DFT results

r²SCAN+rVV10 gives wurtzite AlN(0001) sandwiched between short-circuited W-terminated WN(0001) electrodes (ferroelectric: 8 cation layers, single domain, electrodes: NiAs-type WN strained to the ferroelectric, interfaces: abrupt) (remark: the same calculation in HSE06 missed its lab check) an electron barrier height for polarization directed away from the interface of 2.33 eV, an electron Schottky barrier height with polarization pointing toward the interface of 3.07 eV, a φBp at the interface where P points from the electrode into the film of 2.61 eV and a Φp (P pointing toward the interface) of 1.88 eV.
ωB97M-V//ωB97X-D3(BJ) predicts that gaseous Rh(CO)4⁻ (anion of: tetracarbonylrhodium) has a ground state multiplicity M of 1.
PW6B95-D3(BJ)//ωB97X-D3(BJ) predicts that the abstraction RhH(CO)4(g) + H(g) → Rh(CO)4(g) + H2(g) (remark: the same calculation in ωB97M-V missed its lab check on activation energies) has a Δ‡H at 298 K (doublet PES, referenced to separated reactants) of -2.7 kJ mol⁻¹.
DFT-PBEsol predicts that platinum replacing copper in θ-copper dialuminide (remark: not checked against measurements) has a lowest principal value of the force dipole tensor (positive when it dilates the crystal) of 3.1 eV, an intermediate eigenvalue of the elastic dipole tensor (positive for lattice expansion) of 3.1 eV and a largest principal value of the elastic dipole tensor (positive for lattice expansion) of 4.5 eV.
r²SCAN+rVV10 predicts that a shorted capacitor of wurtzite Al0.67Sc0.33N (0001) on Ti-ended TiN(111) and under Al(111) (8 cation planes thick, ordered alloy with zigzag chains of the rarer cation, rock-salt TiN and fcc Al strained to fit the film, abrupt single-domain model, polarized away from the top interface, planes counted from the interface that the polarization points away from) (remark: not checked against measurements; the bottom electrode is strained by up to 5.6%; an electrode reconstructed) has an out-of-plane polar displacement of cations relative to anions in cation layer 7 of 0.52 angstrom and an out-of-plane polar displacement of cations relative to anions in cation layer 8 of 0.55 angstrom.
r²SCAN+rVV10//rev-vdW-DF2 predicts that Si(CH3)2(N(CH3)2) adsorbed on W(110) (remark: the same calculation in rev-vdW-DF2 missed its lab check) has a formation energy referenced to gas-phase CH4, NH3, SiH4 and H2 of -0.28 eV.
DFT-r2SCAN gives a-InGaZnO (In:Ga:Zn = 1:3:2) with one O atom replaced by Cl (charge -1, as a chloride ion, with two electrons trapped near it, with Cl bonded to Zn at 2.44 Å, Ga at 2.45 Å, Zn at 2.64 Å) (remark: a learned potential made the glass; the ion has left its site, so it's more like an interstitial near a neutral vacancy) an ω_max of the defect (harmonic, host fixed) of 269 cm⁻¹ and a Bader charge q_Bader of that Cl of -0.68 e.
rev-vdW-DF2 gives Ru(cyclo[C(CHCH3)CHCHCHCH]) adsorbed on Ru/Si-terminated CsCl-type RuSi(110) a d(Ru_ads–Si_surf), shortest of 2.41 angstrom, a nearest-neighbor distance from adsorbate Ru to surface Ru of 2.43 angstrom, a d(C_ads–Ru_surf), shortest of 2.35 angstrom, a longest C–C bond in the adsorbed species of 1.52 angstrom and a largest Ru-C bond length inside the adsorbate of 2.25 angstrom.
r²SCAN on r²SCAN+rVV10 geometries gives one triplet O2 molecule in amorphous Si4O5N2 (at one cell's bottleneck, in a ring of 6 Si, 1 N and 5 O atoms, centred 2.01 Å from the nearest atom of the undisturbed glass, closest contact O to O 2.48 Å) (remark: not checked against measurements; a learned potential made the glass; the search can miss sites where the gas takes an electron or reacts) a permeation barrier (highest point on the lowest-barrier path through the glass, relative to the free gas) of 1.50 eV and an energy barrier for diffusion along the easiest path through the glass (highest point minus lowest-energy site) of 1.58 eV.
a collision-limit estimate on r²SCAN-D4//PBE0-D3(BJ) with Lindemann falloff predicts that the gas-phase reaction AlH2(dmap) → AlH2(CH3NCH2CH(CH3)O) + CH3 (dmap: 1-dimethylamino-2-propoxide) (remark: not checked against measurements) has a decadic logarithm of the maximum rate coefficient in s⁻¹ at 300 °C in 100 Pa of N2 of -5.7.
r²SCAN+rVV10 gives a heterobilayer with WS2 on top of polar CuInP2Se6 (cells: 2×2 on 1×1, polar layer: strained to match, dipole toward WS2, Cu side at the interface) (remark: not checked against measurements) a ΔEv (WS2 edge minus polar-layer edge) of -0.333 eV, a valence band maximum of WS2 relative to the vacuum level below the polar layer of -6.263 eV, a CBO (WS2 CBM minus polar-layer CBM) of 0.036 eV and a conduction band minimum of WS2 relative to the vacuum level below the polar layer of -4.325 eV.
PBEsol (partly with r²SCAN force constants) + T-matrix and Boltzmann transport gives S on O's site in β-Ga2O3 (C2/m) (threefold (two octahedral Ga neighbors) O site, neutral, 1e20 defects/cm³, 300 K, relaxation-time approximation) (remark: the same calculation in r2SCAN missed its lab check) a phonon frequency at 50% cumulative lattice thermal conductivity of 2.1 THz and a phonon mean-free-path threshold below which 50% of heat conduction occurs of 81 nm.
r²SCAN with HSE06 band edges gives silicon replacing oxygen in monoclinic zirconium dioxide (4e Wyckoff site with mixed coordination by zirconium (3) and oxygen (1), ⟨d⟩ = 2.21 Å over all neighbours) (remark: a further charge may be stable) a most positive stable charge of 6 e and a lower end of the stable charge-state range of -2 e.
r²SCAN+rVV10 gives the reaction [C7H18NO2Si]* + Ru(tmm)(CO)3 → [C7H18NO2Si]Ru(tmm)(CO)2* + CO (Ru(tmm)(CO)3 = tricarbonyl(trimethylenemethane)ruthenium) at a full inhibitor layer of (3-aminopropyl)triethoxysilane (bound by APTES + H* → SiC7H18NO2* + C2H6O; 1.4 per nm²), less one molecule per cell, on amorphous SiO2 surface with an OH density of 4.1 nm⁻² (simulation cell cross-section 1.45 nm²) (remark: an unconfirmed saddle; one patch of a glass that a learned potential made; the slab has a lower form) a Bader partial charge on the reacting N atom in the transition-state structure of -1.07 e, a Bader partial charge on the reacting Ru atom in the transition-state structure of 0.89 e and a Bader partial charge on the reacting C atom in the transition-state structure of 1.08 e.
HSE06 ΔSCF on r²SCAN+rVV10 geometries gives an O atom (in CH2O; bonded to C, and to Al of the surface) of reacted HCHO (turned into CH3O2 (with OH from the slab, on Al)) on OH-terminated amorphous Al2O3 (7.2 OH nm⁻²) (surface coverage 0.90 nm⁻²) (remark: one small patch, and a learned potential made the glass; the surface is metastable, as it has a lower form; other products may be lower) an O 1s core-level binding energy (CLBE, from the surface's pre-adsorption vacuum level, aligned to one measured peak) of 536.32 eV and an O 1s binding energy shift relative to the substrate peak of 0.33 eV.
PBEsol with a finer k-mesh on r²SCAN+rVV10 geometries gives the short-circuited WN(0001)/Pca2_1-Hf0.5Zr0.5O2(001)/WN(0001) heterostructure with each electrode terminated by its N plane (film thickness 8 cation planes, chemically ordered alloy, NiAs-structured WN strained in-plane to match the film, atomically sharp interfaces, single-domain state, P measured from cubic fluorite) (remark: the same calculation in r2SCAN+rVV10 missed its lab check; the electrode is strained by up to 7.2%; the relaxation didn't fully converge; an electrode reconstructed; includes any change in the interface's bonding) a Φn(P away from electrode) − Φn(P toward electrode) of -1.32 eV.